Computed values

(100) NpAsS surface (P4/nmm), 5.7 Å thick film | PBEsol+D3(BJ) (remark: doubtful: it includes the strain energy of another functional's geometry) | surface energy 2.02 J/m²
Ga$_2$NP (P1) | LMBJ | electron effective mass 0.21 electron masses
Ca$_2$Ir$_4$ZnP$_3$ (P-4m2), neutral Zn-on-P antisite defect (ZnP) (5-fold site), relative to the pure elements, supercell of 30 atoms | PBEsol | formation energy 1.43 eV
WPO$_5$ (C2/c), N dopant on an O site (NO) (site 3 of 3), substituted fraction x = 1/20 | HSE06 | density of states within about 0.4 eV of the Fermi level 0.187 states/eV per atom
CdZn$_2$STe$_2$ (Imm2) | HSE06 | computed band gap 1.59 eV
YbNi$_2$Si$_2$ (Fmmm) | HSEsol | computed band gap 0.00 eV
RbC (Pnma) | HSE06 | computed smallest direct gap 4.896 eV
Y$_4$PSe$_2$S (P2/m) | r2SCAN | density of states within about 0.4 eV of the Fermi level 0.363 states/eV per atom
(010) CdNiF$_4$ surface (Cmmm), 10.4 Å thick film | vdW-DF2 (remark: doubtful: it includes the strain energy of another functional's geometry) | surface energy 0.58 J/m²
Ba$_2$TiRuO$_6$ (P4/mmm), neutral Ti-on-Ru antisite defect (TiRu), 40-atom supercell | r2SCAN | density of states within about 0.4 eV of the Fermi level 0.344 states/eV per atom
Zr$_5$MnSb$_3$ (P6$_3$/mcm), Ti dopant on a Zr site (TiZr) (8-fold site), substituted fraction x = 1/20 | PBEsol+DMFT | largest lasting moment of a d shell in the paramagnet 3.072 μB | largest instantaneous moment of a d shell 3.352 μB
Al6BAs7 (R3m), neutral As vacancy (site 4 of 7), 56-atom cell, from the pure elements | PET-OMat-S+D3(BJ) (machine-learned potential) | formation energy 3.57 eV